DFT results

PBE+SOC gives ordered Sn₀.₂₅Si₀.₂₅Ge₀.₅ in P4̄m2 (remark: doubtful: it includes the strain energy of another functional's geometry) an enthalpy of mixing ΔH_mix from the F4̄3m end members SiGe and SnGe of 47.68 meV atom⁻¹.